Calculated properties

We ran r2SCAN+U+rVV10 on Mg$_2$VBr$_6$ (C2/m) and found that its energy above hull is 0.0 meV/atom and its density is 4.07 g/cm³.